DFT results

crystal  space group  system  method  remark  result  experimental value
fluorite-type strontium dichloride  Fm-3m, cubic  Lu_Sr defect, site fraction 1/16  r²SCAN  doubtful  total spin magnetic moment of the cell 0.999 μ_B  -
wurtzite mercury(II) telluride(10-10)  P6_3mc, hexagonal  12.0 Å thick  r²SCAN  -  VBM depth below vacuum 5.09 eV  HgTe (F-43m): ionisation energy 5.5 eV (photoelectric threshold)
SnPbSeTe(100)  P4/nmm, tetragonal  8.8 Å thick  PBE  -  VBM depth below vacuum 4.38 eV  -
MnFeCo(11-20)  P3m1, trigonal  4.8 Å thick  LDA  doubtful  work function Φ 4.85 eV  -